Rb2PdI2Br4 (space group No. 139), Te-for-Br substitution (TeBr), 1 in every 16 substituted; PBEsol (remark: doubtful); substitution energy 1.22 eV
ordered In0.4Al0.6Sb (space group No. 8), Hg-for-In substitution (HgIn), 1 in every 6 substituted; PBEsol (remark: doubtful); substitution energy 0.62 eV
CdZn5SeTe5 (space group P3m1), I substituting for Se, 1 in 4; PBEsol; substitution energy 1.31 eV
LaCo4B4 (space group P42/n), Sr substituting for La, 1 in 4; PET-MAD-S 1.6 (machine-learned potential); substitution energy 1.08 eV
ordered Mg0.125Cd0.875Te (space group No. 121), Al-for-Cd substitution (AlCd) (site 3 of 3), 1 in every 14 substituted; HSE06 (remark: doubtful: it includes the strain energy of another functional's geometry); substitution energy 1.40 eV
MgPt2Ga (space group No. 139), Cd-for-Mg substitution (CdMg), 1 in every 8 substituted; mBEEF (remark: doubtful: it includes the strain energy of another functional's geometry); substitution energy 1.90 eV
In2BiSbTe4 (space group No. 10), Se-for-Te substitution (SeTe) (next to 2 Bi, 3 In and 1 Sb), 1 in every 16 substituted; MS1 (remark: doubtful: it includes the strain energy of another functional's geometry); substitution energy -0.14 eV
1T-HfTe2 (space group No. 164), Sn-for-Hf substitution (SnHf), 1 in every 9 substituted; TM (remark: doubtful: it includes the strain energy of another functional's geometry); substitution energy 2.43 eV